Simulation summary

We ran a dielectric-dependent hybrid with spin–orbit coupling on β-In₀.₅Ga₁.₅O₃/β-Al₀.₇₅In₀.₅Ga₀.₇₅O₃ on β-Al₀.₇₅In₀.₅Ga₀.₇₅O₃(001) (remark: this method failed a lab check: barrier for holes) and found that its valence band offset (first layer relative to the second layer) is 0.023 eV.